Computed values

Crystal & Symmetry & System & Theory & Remark & Surface energy [J/m2] \\
\hline
CoNiSi2 & #31 & (010) slab, 10.4 Å thick layer & GGA-PBEsol & doubtful: it includes the strain energy of another functional's geometry & 2.91 \\
RbYS2 & #166 & (11-20) slab, 8.2 Å thick layer & GGA-PBE & - & 0.54 \\